DFT results

Ag2RhF6 (P21/c) was studied in hybrid DFT (HSE06), where its max abs(m) in Rh atomic spheres equals 0.57 μ_B. Within hybrid DFT (HSE06), tetragonal MnBa<sub>2</sub>O<sub>3</sub>F (#129) is found to have a max abs(m) in Mn atomic spheres of 3.33 μ_B and a max abs(m) in O atomic spheres of 0.14 μ_B. Tl2NiO4 (Ima2) was studied in hybrid DFT (HSE06), where its max abs(m) in Ni atomic spheres equals 1.72 μ_B. tetragonal CoNiMg<sub>14</sub>O<sub>16</sub> (#123) was studied in hybrid DFT (HSE06), where its max abs(m) in Co atomic spheres equals 2.60 μ_B and its max abs(m) in Ni atomic spheres equals 1.69 μ_B.